Calculated properties

C15H8Cl5NO in P-1 | r2SCAN+rVV10 shifted to the HSE06 gap | absorption threshold for vertical transitions at α = 1 μm⁻¹ 3.87 eV | calculated excess of the optical onset over the energy gap 0.08 eV | absorption threshold for vertical transitions at α = 10 μm⁻¹ 4.68 eV | α_direct at λ = 589 nm 0.00 per μm | ideal solar cell efficiency for a 0.5 μm thick absorber with direct absorption only 0.1 %
Rb2KMg2H7 in I4/mmm | r2SCAN shifted to the HSE06 gap | absorption threshold for vertical transitions at α = 1 μm⁻¹ 4.64 eV | calculated excess of the optical onset over the energy gap 0.23 eV | absorption threshold for vertical transitions at α = 10 μm⁻¹ 5.03 eV | α_direct at λ = 589 nm 0.00 per μm | ideal solar cell efficiency for a 0.5 μm thick absorber with direct absorption only 0.0 %
NaTlUF6 in P-31c | r2SCAN+U shifted to the HSE06 gap | absorption threshold for vertical transitions at α = 1 μm⁻¹ 5.54 eV | calculated excess of the optical onset over the energy gap 2.00 eV | absorption threshold for vertical transitions at α = 10 μm⁻¹ 6.79 eV | α_direct at λ = 589 nm 0.00 per μm | ideal solar cell efficiency for a 0.5 μm thick absorber with direct absorption only 0.1 %
ordered RbI0.5Br0.25Cl0.25 in P2/m | r2SCAN+rVV10 shifted to the HSE06 gap | absorption threshold for vertical transitions at α = 1 μm⁻¹ 4.92 eV | calculated excess of the optical onset over the energy gap 0.07 eV | absorption threshold for vertical transitions at α = 10 μm⁻¹ 6.02 eV | α_direct at λ = 589 nm 0.00 per μm | ideal solar cell efficiency for a 0.5 μm thick absorber with direct absorption only 0.0 %
MnHCO3 in P2_1/c | r2SCAN+U+rVV10 shifted to the HSE06 gap | absorption threshold for vertical transitions at α = 1 μm⁻¹ 3.28 eV | calculated excess of the optical onset over the energy gap 0.12 eV | absorption threshold for vertical transitions at α = 10 μm⁻¹ 5.88 eV | α_direct at λ = 589 nm 0.00 per μm | ideal solar cell efficiency for a 0.5 μm thick absorber with direct absorption only 1.8 %
Ba2CoB6O12 in R-3 | r2SCAN+U shifted to the HSE06 gap | absorption threshold for vertical transitions at α = 1 μm⁻¹ 6.15 eV | calculated excess of the optical onset over the energy gap 1.22 eV | absorption threshold for vertical transitions at α = 10 μm⁻¹ 7.57 eV | α_direct at λ = 589 nm 0.00 per μm | ideal solar cell efficiency for a 0.5 μm thick absorber with direct absorption only 0.0 %
monocalcium silicate in Imma | r2SCAN shifted to the HSE06 gap | absorption threshold for vertical transitions at α = 1 μm⁻¹ 6.99 eV | calculated excess of the optical onset over the energy gap 1.00 eV | absorption threshold for vertical transitions at α = 10 μm⁻¹ 8.23 eV | α_direct at λ = 589 nm 0.00 per μm | ideal solar cell efficiency for a 0.5 μm thick absorber with direct absorption only 0.0 %
ferric orthophosphate in P6_422 | r2SCAN+U shifted to the HSE06 gap | absorption threshold for vertical transitions at α = 1 μm⁻¹ 4.18 eV | calculated excess of the optical onset over the energy gap 0.03 eV | absorption threshold for vertical transitions at α = 10 μm⁻¹ 4.32 eV | α_direct at λ = 589 nm 0.00 per μm | ideal solar cell efficiency for a 0.5 μm thick absorber with direct absorption only 0.0 %
CsK2Na3Br6 in C2/m | r2SCAN+rVV10 shifted to the HSE06 gap | absorption threshold for vertical transitions at α = 1 μm⁻¹ 5.41 eV | calculated excess of the optical onset over the energy gap 0.06 eV | absorption threshold for vertical transitions at α = 10 μm⁻¹ 6.20 eV | α_direct at λ = 589 nm 0.00 per μm | ideal solar cell efficiency for a 0.5 μm thick absorber with direct absorption only 0.0 %
Pu2H2I3Br in P3m1 | r2SCAN+rVV10 shifted to the HSE06 gap | absorption threshold for vertical transitions at α = 1 μm⁻¹ 2.90 eV | calculated excess of the optical onset over the energy gap 0.14 eV | absorption threshold for vertical transitions at α = 10 μm⁻¹ 3.01 eV | α_direct at λ = 589 nm 0.00 per μm | ideal solar cell efficiency for a 0.5 μm thick absorber with direct absorption only 4.9 %
Y2MgNiO6 in R-3 | r2SCAN+U shifted to the HSE06 gap | absorption threshold for vertical transitions at α = 1 μm⁻¹ 3.46 eV | calculated excess of the optical onset over the energy gap 0.55 eV | absorption threshold for vertical transitions at α = 10 μm⁻¹ 3.49 eV | α_direct at λ = 589 nm 0.00 per μm | ideal solar cell efficiency for a 0.5 μm thick absorber with direct absorption only 1.2 %
CaSbO2I in P2_1/m | r2SCAN shifted to the HSE06 gap | absorption threshold for vertical transitions at α = 1 μm⁻¹ 4.27 eV | calculated excess of the optical onset over the energy gap 0.71 eV | absorption threshold for vertical transitions at α = 10 μm⁻¹ 4.35 eV | α_direct at λ = 589 nm 0.00 per μm | ideal solar cell efficiency for a 0.5 μm thick absorber with direct absorption only 0.0 %
LiMo6Cl13 in P-1 | r2SCAN+U shifted to the HSE06 gap | absorption threshold for vertical transitions at α = 1 μm⁻¹ 3.65 eV | calculated excess of the optical onset over the energy gap 0.02 eV | absorption threshold for vertical transitions at α = 10 μm⁻¹ 3.71 eV | α_direct at λ = 589 nm 0.00 per μm | ideal solar cell efficiency for a 0.5 μm thick absorber with direct absorption only 0.7 %
NiZrTeO6 in P-31c | r2SCAN+U shifted to the HSE06 gap | absorption threshold for vertical transitions at α = 1 μm⁻¹ 4.62 eV | calculated excess of the optical onset over the energy gap 0.32 eV | absorption threshold for vertical transitions at α = 10 μm⁻¹ 5.15 eV | α_direct at λ = 589 nm 0.00 per μm | ideal solar cell efficiency for a 0.5 μm thick absorber with direct absorption only 0.0 %
strontium bismuth tantalum oxide in Aea2 | r2SCAN shifted to the HSE06 gap | absorption threshold for vertical transitions at α = 1 μm⁻¹ 4.74 eV | calculated excess of the optical onset over the energy gap 1.01 eV | absorption threshold for vertical transitions at α = 10 μm⁻¹ 5.16 eV | α_direct at λ = 589 nm 0.00 per μm | ideal solar cell efficiency for a 0.5 μm thick absorber with direct absorption only 0.0 %
C2H8AsNO6 in P21/c | r2SCAN+rVV10 shifted to the HSE06 gap | absorption threshold for vertical transitions at α = 1 μm⁻¹ 6.64 eV | calculated excess of the optical onset over the energy gap 0.33 eV | absorption threshold for vertical transitions at α = 10 μm⁻¹ 7.38 eV | α_direct at λ = 589 nm 0.00 per μm | ideal solar cell efficiency for a 0.5 μm thick absorber with direct absorption only 0.0 %
CdInO(AsO4) in C2/c | r2SCAN shifted to the HSE06 gap | absorption threshold for vertical transitions at α = 1 μm⁻¹ 3.53 eV | calculated excess of the optical onset over the energy gap 0.36 eV | absorption threshold for vertical transitions at α = 10 μm⁻¹ 5.12 eV | α_direct at λ = 589 nm 0.00 per μm | ideal solar cell efficiency for a 0.5 μm thick absorber with direct absorption only 1.0 %
Ba5Yb8Zn4O21 in I4/m | r2SCAN shifted to the HSE06 gap | absorption threshold for vertical transitions at α = 1 μm⁻¹ 4.26 eV | calculated excess of the optical onset over the energy gap 0.03 eV | absorption threshold for vertical transitions at α = 10 μm⁻¹ 4.40 eV | α_direct at λ = 589 nm 0.00 per μm | ideal solar cell efficiency for a 0.5 μm thick absorber with direct absorption only 0.0 %
NaAs4O6Br in Pnma | r2SCAN+rVV10 shifted to the HSE06 gap | absorption threshold for vertical transitions at α = 1 μm⁻¹ 4.54 eV | calculated excess of the optical onset over the energy gap 0.22 eV | absorption threshold for vertical transitions at α = 10 μm⁻¹ 4.77 eV | α_direct at λ = 589 nm 0.00 per μm | ideal solar cell efficiency for a 0.5 μm thick absorber with direct absorption only 0.0 %
K2CaTa2O7 in I4/mmm | r2SCAN shifted to the HSE06 gap | absorption threshold for vertical transitions at α = 1 μm⁻¹ 4.83 eV | calculated excess of the optical onset over the energy gap 1.23 eV | absorption threshold for vertical transitions at α = 10 μm⁻¹ 5.47 eV | α_direct at λ = 589 nm 0.00 per μm | ideal solar cell efficiency for a 0.5 μm thick absorber with direct absorption only 0.0 %
C10H18Cl2O2 in P2_1 | r2SCAN+rVV10 shifted to the HSE06 gap | absorption threshold for vertical transitions at α = 1 μm⁻¹ 6.57 eV | calculated excess of the optical onset over the energy gap 0.10 eV | absorption threshold for vertical transitions at α = 10 μm⁻¹ 7.63 eV | α_direct at λ = 589 nm 0.00 per μm | ideal solar cell efficiency for a 0.5 μm thick absorber with direct absorption only 0.0 %
Li2ScGaCl6 in R3 | r2SCAN shifted to the HSE06 gap | absorption threshold for vertical transitions at α = 1 μm⁻¹ 4.02 eV | calculated excess of the optical onset over the energy gap 0.12 eV | absorption threshold for vertical transitions at α = 10 μm⁻¹ 4.03 eV | α_direct at λ = 589 nm 0.00 per μm | ideal solar cell efficiency for a 0.5 μm thick absorber with direct absorption only 0.0 %
Pb13O10Br6 in C2/c | r2SCAN shifted to the HSE06 gap | absorption threshold for vertical transitions at α = 1 μm⁻¹ 3.07 eV | calculated excess of the optical onset over the energy gap 0.12 eV | absorption threshold for vertical transitions at α = 10 μm⁻¹ 4.05 eV | α_direct at λ = 589 nm 0.00 per μm | ideal solar cell efficiency for a 0.5 μm thick absorber with direct absorption only 3.7 %
Sr6Se5S in C2/m | r2SCAN+rVV10 shifted to the HSE06 gap | absorption threshold for vertical transitions at α = 1 μm⁻¹ 3.68 eV | calculated excess of the optical onset over the energy gap 0.58 eV | absorption threshold for vertical transitions at α = 10 μm⁻¹ 3.84 eV | α_direct at λ = 589 nm 0.00 per μm | ideal solar cell efficiency for a 0.5 μm thick absorber with direct absorption only 0.5 %
chiolite (Na5Al3F14) | r2SCAN shifted to the HSE06 gap | absorption threshold for vertical transitions at α = 1 μm⁻¹ 9.62 eV | calculated excess of the optical onset over the energy gap 0.44 eV | absorption threshold for vertical transitions at α = 10 μm⁻¹ 10.16 eV | α_direct at λ = 589 nm 0.00 per μm | ideal solar cell efficiency for a 0.5 μm thick absorber with direct absorption only 0.0 %
KNaTeO3·3H2O in P31c | r2SCAN shifted to the HSE06 gap | absorption threshold for vertical transitions at α = 1 μm⁻¹ 5.89 eV | calculated excess of the optical onset over the energy gap 0.43 eV | absorption threshold for vertical transitions at α = 10 μm⁻¹ 6.04 eV | α_direct at λ = 589 nm 0.00 per μm | ideal solar cell efficiency for a 0.5 μm thick absorber with direct absorption only 0.0 %
K2CaCuCl5 in Cmc2_1 | r2SCAN+rVV10 shifted to the HSE06 gap | absorption threshold for vertical transitions at α = 1 μm⁻¹ 4.20 eV | calculated excess of the optical onset over the energy gap 0.06 eV | absorption threshold for vertical transitions at α = 10 μm⁻¹ 5.97 eV | α_direct at λ = 589 nm 0.00 per μm | ideal solar cell efficiency for a 0.5 μm thick absorber with direct absorption only 0.0 %
KTP-type CsTiO(AsO4) | r2SCAN shifted to the HSE06 gap | absorption threshold for vertical transitions at α = 1 μm⁻¹ 4.74 eV | calculated excess of the optical onset over the energy gap 0.00 eV | absorption threshold for vertical transitions at α = 10 μm⁻¹ 4.79 eV | α_direct at λ = 589 nm 0.00 per μm | ideal solar cell efficiency for a 0.5 μm thick absorber with direct absorption only 0.0 %
Ba3SrCl4F4 in P4mm | r2SCAN shifted to the HSE06 gap | absorption threshold for vertical transitions at α = 1 μm⁻¹ 7.56 eV | calculated excess of the optical onset over the energy gap 0.80 eV | absorption threshold for vertical transitions at α = 10 μm⁻¹ 8.02 eV | α_direct at λ = 589 nm 0.00 per μm | ideal solar cell efficiency for a 0.5 μm thick absorber with direct absorption only 0.0 %
RbKPbBr4 in I4mm | r2SCAN+rVV10 shifted to the HSE06 gap | absorption threshold for vertical transitions at α = 1 μm⁻¹ 2.77 eV | calculated excess of the optical onset over the energy gap 0.00 eV | absorption threshold for vertical transitions at α = 10 μm⁻¹ 3.29 eV | α_direct at λ = 589 nm 0.00 per μm | ideal solar cell efficiency for a 0.5 μm thick absorber with direct absorption only 7.6 %
K5CmMo4O16 in P2/m | r2SCAN shifted to the HSE06 gap | absorption threshold for vertical transitions at α = 1 μm⁻¹ 5.14 eV | calculated excess of the optical onset over the energy gap 0.14 eV | absorption threshold for vertical transitions at α = 10 μm⁻¹ 5.38 eV | α_direct at λ = 589 nm 0.00 per μm | ideal solar cell efficiency for a 0.5 μm thick absorber with direct absorption only 0.0 %
Y2CdF8 in C2/m | r2SCAN shifted to the HSE06 gap | absorption threshold for vertical transitions at α = 1 μm⁻¹ 7.64 eV | calculated excess of the optical onset over the energy gap 0.16 eV | absorption threshold for vertical transitions at α = 10 μm⁻¹ 8.30 eV | α_direct at λ = 589 nm 0.00 per μm | ideal solar cell efficiency for a 0.5 μm thick absorber with direct absorption only 0.0 %